Computed values

When orthorhombic Ba3Ti2O7 (space group Imm2) (-2% biaxial strain in the (010) plane) is calculated with PET-MAD-S 1.6+D3(BJ) (machine-learned potential), the mean atomic volume is 13.8 Å^3/atom.

We ran MACE-MPA-0 (machine-learned potential) on cubic AgAl7 (space group Fm-3m) (remark: without LO-TO splitting) and found that its highest optical phonon frequency at Γ is 268 cm⁻¹.

When orthorhombic KLaTi2O6 (space group Amm2) is calculated with DFT-PBEsol, the E_form is -3.19 eV atom⁻¹.

We ran MACE-MPA-0 (machine-learned potential) on Na2Nb2Se3Te (space group P3m1) and found that its arithmetic mean of the Voigt and Reuss shear moduli is 37.97 GPa, its E_VRH is 95.65 GPa, its elastic constant C11 is 141.0 GPa, its elastic constant C12 is 53.51 GPa, its elastic constant C13 is 29.17 GPa and its elastic constant C33 is 104.1 GPa.

We ran DFT-PBEsol on hexagonal ScHfNi4Al2 (space group P-6m2) and found that its E_form is -0.63 eV atom⁻¹.

We ran DFT-r2SCAN on SrAg2Se2 (space group C2/c) and found that its average electron effective mass is 0.21 mₑ.

When trigonal In5AlN3As3 (space group P3m1) is calculated with DFT-HSE06 (remark: doubtful: it includes the strain energy of another functional's geometry), the E_form is 0.06 eV atom⁻¹.

We ran DFT-HSE06 on rhombohedral TlAu2BiCl6 (space group R-3) (remark: doubtful: it relaxed to a cell whose proportions differ from the given one's by over 8%) and found that its mean atomic volume is 32.7 Å^3/atom.

When monoclinic Ba2BiTaO6 (-1.5% biaxial strain in the (010) plane) is calculated with DFT-PBEsol, the hole effective mass (harmonic mean over directions) is 0.408 mₑ, the E_strain is 5.869 meV atom⁻¹ and the mean in-plane stress σ_∥ (positive = tensile) is -3.914 GPa.

When CuBiSb (space group I4mm) is calculated with r2SCAN+D3(BJ), the density is 9.283 g/cm3, the average nearest-neighbor distance ⟨d_NN⟩ is 2.835 angstrom, the lattice constant a is 3.365 angstrom, the lattice constant c is 12.46 angstrom and the Bi-site bond length averaged over the 13 nearest neighbours is 3.382 angstrom.

We ran DFT-PBEsol on tetragonal Sr2RhCdN (space group P4/mmm) and found that its bulk modulus is 68 GPa.

We ran DFT-r2SCAN on hexagonal CeNi2Al3 (space group P6/mmm) and found that its N(E) within ~0.2 eV of E_F is 0.820 states/eV per atom.

When orthorhombic CrNi3 (space group Pmmm) (+1.5% biaxial strain in the (001) plane) is calculated with TASK, the N(E) within ~0.2 eV of E_F is 1.323 states/eV per atom, the average Fermi velocity is 1.885 10⁵ m/s, the electron spin polarization in an energy window around E_F is 17.24 % and the maximum local spin moment is 2.887 μ_B.

When ZrTiNi2Ge4 (space group P4mm) is calculated with DFT (LDA) (remark: doubtful: it includes the strain energy of another functional's geometry), the E_form is -0.60 eV atom⁻¹.

We ran PET-OMat-S (machine-learned potential) on FeGaAl (space group I4mm) and found that its mean atomic volume is 13.0 Å^3/atom.

When cubic MgPt4Ag (space group F-43m) is calculated with PET-OMat-S (machine-learned potential), the bulk modulus is 155 GPa.